DFT results

| Compound | System | Method | Remark | Dopant or impurity segregation energy, bulk Ru substitutional site as zero (negative if trapped) [eV] |
|---|---|---|---|---|
| Mn at the Σ7 (21-30)[0001] symmetric tilt grain boundary in hcp Ru | substituting for Ru 2.0 Å from the boundary plane, one solute atom per 0.61 nm² | r2SCAN meta-GGA | this method missed its lab check | -0.21 |